Calculated properties

Within r2SCAN+rVV10, the band of the antisymmetric Si-O stretch of O bonded to two Si (one mode per cell) at the reacting site after the step O-SiMe3* + SiH2Cl2 → O-SiH2Cl* + SiMe3Cl (earlier: SiMe3(NMe2) binds at O-H and loses NMe2 as HNMe2) on (101) surface of α-cristobalite SiO2 with 4.9 Q³ silanols/nm² (slab model with a cell area of 1.6 nm²) (remark: the product may have lower forms) is found to have a mean bond length ⟨r⟩ of the stretching bonds of 1.613 angstrom and a longitudinal interatomic force constant (Cartesian IFC) of the bond of 27.6 eV/Å².

Within DD-r2SCAN, aluminum-site scandium in alpha-aluminum oxide (ground-state structure at each charge state q) (remark: not checked against measurements) is found to have a charge-state transition level (+1/0) referenced to the VBM of 1.11 eV, a pressure coefficient of ε(+1/0) − EV of -12 meV/GPa and a ∂(E_CBM − ε(+1/0))/∂P of 62 meV/GPa.

Within harmonic transition-state theory on r2SCAN+rVV10//rev-vdW-DF2, the reaction Ni(EtCp)2* → Ni(EtCp)* + (EtCp)* on Al/Ni-terminated NiAl(110) precovered with 4.9 C2H5 per nm² (periodic surface cell of 1.64 square nanometres) (remark: the same calculation in rev-vdW-DF2 missed its lab check on clean surfaces' barriers; only an estimate, as no saddle converged; may be too fast, as any rise to the separated fragments isn't counted) is found to have a decadic logarithm of the forward rate coefficient in s⁻¹ at 200 °C of -6.2, a decadic logarithm of the forward rate coefficient in s⁻¹ at 300 °C of -3.0, a decadic logarithm of the forward rate coefficient in s⁻¹ at 400 °C of -0.8 and a decadic logarithm of the reactive sticking coefficient at 300 °C in the absence of blocking by the layer of -15.6.

Within PBEsol on r2SCAN geometries, an Nb atom inserted into amorphous Ru46W28N26 (initially placed in the largest voids and relaxed, averaged over sites) (remark: not checked against measurements; a learned potential made the glass; the glass settled further at some sites; an estimate, as the glass settled further at some sites) is found to have a solution energy referenced to bulk Nb of -0.87 eV.